crystal; symmetry; system; functional; remark; result
non-crystalline Ga-Zn oxide of metal composition Ga:Zn = 1:5; -; "Ga atom (bonded to 4 O; 3.76 Å from the defect) at interstitial H (charge +1; as a hydroxyl; nearest metals Zn at 2.4 Å, Ga at 2.5 Å, Zn at 2.6 Å, Ga at 2.6 Å and Zn at 2.8 Å)"; LAK on r²SCAN geometries; "such values missed their lab check; a learned potential made the glass"; ⁷¹Ga QCC (C_Q) 27.3 MHz
180° (100) wall between ferroelectric domains of Pca21 orthorhombic HfO2; -; with the tetragonal pattern kept and the polar layers shifted by half a cell; r²SCAN+rVV10; "not checked against measurements; the functionals may have ended in unlike forms of the wall"; wall energy 478.7 mJ/m²
bixbyite In2O3; Ia-3; Ga-for-In substitution neighboring a missing In atom, on the In site with 6 O neighbours at a mean 2.19 Å and the In site with 6 O neighbours at a mean 2.19 Å, net spin 2 μB at charge +1 and 1 μB at charge 0; HISS; "the same atoms are lower as another defect; the host also self-traps holes; such values missed their lab check"; "vertical PL energy, valence band hole captured by the defect at q = 0 0.17 eV; vertical absorption energy for exciting a valence band electron to the defect at charge +1 2.65 eV"
MgO; Fm-3m; Na on Mg's site next to Ti on Mg's site, charge 0, spin 1/2, about Cs symmetry, nucleus: O with 1 Ti at 2.07 Å and 5 Mg at 2.12 to 2.18 Å, 2.07 Å from the atom with the most spin; DD-PBE0 on HSE06 geometries; -; "isotropic hyperfine parameter a for ¹⁷O 1.80 MHz; electron–nuclear dipolar coupling constant T for ¹⁷O (A∥ = A_iso + 2T) 0.36 MHz; oxygen-17 quadrupole coupling constant (QCC) -0.43 MHz; N↑ − N↓ in the atom's Voronoi cell -0.001 electrons"
the aqueous cleavage of the Si-Si bond of SiH-Si at a corner of a ten-atom cage cut from silicon and capped with H, as on a (111) face (a cluster model of silicon) by OH⁻ with N(CH3)4⁺; -; 3 further explicit waters, etchant at 1 mol/L, its parts already together, associative path; PBE0-D3(BJ)/SMD//B3LYP-D4; this method missed its lab check; "relative Gibbs energy of the pre-reactive complex (25 °C, separated reactants as zero) 25.5 kJ/mol; free energy of the Si–O bond-forming transition state TS1 relative to the isolated reactants at 25 °C 52.3 kJ/mol; relative Gibbs energy of intermediate 1 (adduct, 25 °C, separated reactants = 0) 26.8 kJ/mol; free energy of intermediate 2, with the bond cleaved and a new group on the centre, relative to the isolated reactants at 25 °C 28.5 kJ/mol; Gibbs free energy of TS3 (H transfer) relative to the separated reactants at 25 °C 49.4 kJ/mol; G_rel of the product complex (25 °C, reference: infinitely separated reactants) -27.2 kJ/mol"
one Co atom adsorbed on the Ag(111) slab with an applied equibiaxial tensile strain of 1.5%; -; -; RPBE; not checked against measurements; lowest hopping diffusion barrier 0.045 eV
gaseous SiHBr; -; name: bromosilylene; binary-encounter-Bethe (BEB) theory on Hartree-Fock orbitals with an ωB97M-V threshold; this method missed its lab check; maximum total electron ionization cross section σ_max 8.19 Å²
RuO2; P4_2/mnm; interstitial P atom, under 1 bar each of PH3 and H2, if no compound forms; r²SCAN+rVV10 on rescaled r²SCAN geometries; "not checked against measurements; run without spin, though r2SCAN would give the crystal moments; beyond the dilute limit, so only a formal value"; "log10 of the equilibrium concentration of dissolved P in atoms per host atom at 100 °C 3.8; log10 of the equilibrium concentration of dissolved P in atoms per host atom at 400 °C 2.2; log10 of the equilibrium concentration of dissolved P in atoms per host atom at 800 °C 1.5"
non-crystalline In-Ga oxide of metal composition In:Ga = 1:2; -; "In atom (neighbours O at 2.09, 2.10, 2.18, 2.26 and 2.27 Å; nearest metal Ga at 3.04 Å; 3.14 Å from the defect) at an O vacancy (charge +1; the missing O was bonded to 3 Ga; nearest metals Ga at 1.6 Å, Ga at 1.8 Å, Ga at 2.1 Å, In at 3.1 Å and Ga at 3.6 Å)"; LAK on r²SCAN geometries; "a learned potential made the glass; it may ionize in a larger cell; this form is never the stable one in HSE06"; "site-projected s spin magnetisation (PAW sphere) 0.003 electrons; p spin population ρp inside the atom's PAW sphere 0.001 electrons; on-site d spin population (PAW sphere) 0.001 electrons"
amorphous InGaZnO4 surface at a coverage of 6.9 OH per nm²; -; "Al atom (in AlCl; bonded to Cl, and to 3 O of the surface) of the adsorbed product of the step O-H* + O-AlCl2* → (O)2AlCl* + HCl (earlier: AlCl3 monomer binds at O-H and loses Cl as HCl), coverage 0.86 per nm²"; HSE06 ΔSCF on r²SCAN+rVV10 geometries; "its lab check passed, but had no case like this; one small patch, and a learned potential made the glass; the surface is metastable, as it has a lower form; its calibration, in a metal, may not carry over; the product may have lower forms"; EB(Al 2p3/2) (adsorbate-free surface E_vac = 0, calibrated to one experimental line) 78.34 eV
beta-Ga2O3; C2/m; N on O's site next to interstitial H, on the O site with 3 Ga neighbours at a mean 1.91 Å, net spin 1 μB at charge +3 and 0 μB at charge +2, in a metastable form at charge +2; HISS; "the pair isn't bound at some charges; such values missed their lab check"; emission linewidth at 0 K for electron capture by the +3 charge state 0.52 eV
p(2×2)-reconstructed Ge(100) slab (initially adsorbate-free, tilted dimers) with HF added at an areal density of 6.3 nm⁻²; -; recoil ejection of HF from the surface, kick along the outward normal to the group HF as a whole, which has no covalent bonds to the surface and whose F is outermost, 1.28 nm² cell at 0 K, one trajectory after a recoil of 1.415 eV; r²SCAN molecular dynamics; may be off, as the trajectory didn't conserve energy well; maximum atomic displacement in the slab as the HF clears the surface 1.60 Å
exposed (100) plane of delta-phase ZnCl2; -; reaction Zn(SMe2)2* + 2 Cl* → Zn vacancy + ZnCl2(SMe2)2(g) at a top Zn atom (originally bonded to 4 Cl), 1.82 nm² cell; rev-vdW-DF2//r²SCAN+rVV10; "not checked against measurements; a state may be metastable"; energy to desorb the etch product 1.65 eV
In_Si near the a-SiO2/a-InGaZnO4 interface; -; 0.2 Å into the amorphous SiO2 from interface 1, at a site bonded to 4 O; HSE06; "one site in one model; shallow levels aren't counted; a charge may be bound only by the small cell"; "stable defect charge at EF − EV = 0, with EV that of a-InGaZnO4 1 e; stable defect charge for the Fermi level at the bottom of the conduction band of amorphous InGaZnO4 -1 e"
interstitial H in amorphous In-Ti-O with an In/Ti atomic ratio of 5/1; -; charge +1, as a hydroxyl whose O is bonded to In at 2.22 Å, In at 2.28 Å, In at 2.49 Å, with the next O 1.77 Å from H; r2SCAN; "a learned potential made the glass; this method's wavenumbers just missed their lab check"; "harmonic wavenumber of the O–H stretching mode 3394 1/cm; O–H bond length 0.982 Å; H Bader charge 0.60 e"
Zn2SnO4 (P4122) with Ti replacing 6.25% of the Zn atoms, i.e. 1.5×10²¹ Ti atoms per cm³; -; periodic array of neutral dopants, site beside 6 O, at the undoped r2SCAN lattice, site symmetry 2, no spin-orbit coupling; TASK on r²SCAN geometries; the same calculation in HSE06 missed its lab check; "absorption-edge blueshift of the pristine host in the rigid-band approximation (RBA) at equivalent electron doping 1.284 eV; optical effective mass for the same electron doping modeled by a rigid Fermi-level shift in the undoped host 0.487 m_0; unscreened plasma frequency ħω_p (rigid-band model of the undoped host, same electron density) 2.09 eV"